bare Ru(0001) versus amorphous HfO2 with 6.7 OH per nm², initial uptake of dichlorobis(cyclopentadienyl)hafnium after the inhibitor bis(dimethylamino)dimethylsilane (100 Pa; a layer with a one-molecule gap in each cell wherever it stays), precursor at 10 Pa; transition-state theory on optB88-vdW//r²SCAN+rVV10 (no better than guessing on published processes) (remark: r2SCAN+rVV10 missed its lab check on sticking probabilities; first steps on ideal surfaces, not a film's selectivity; one patch of a glass that a learned potential made; the limits are for a further step that takes 1 s or no time; this approach missed its lab check on selectivity; uptake on HfO2 is rough; uptake on Ru(0001) is rough); minimum log10 ratio of the uptake rate on Ru(0001) to that on HfO2 at 150 °C -10.9; minimum log10 ratio of the uptake rate on Ru(0001) to that on HfO2 at 250 °C -12.4; minimum log10 ratio of the uptake rate on Ru(0001) to that on HfO2 at 350 °C -9.3; upper limit of log10 of the uptake rate on Ru(0001) over that on HfO2 at 150 °C 3.9; upper limit of log10 of the uptake rate on Ru(0001) over that on HfO2 at 250 °C 0.9; upper limit of log10 of the uptake rate on Ru(0001) over that on HfO2 at 350 °C 0.4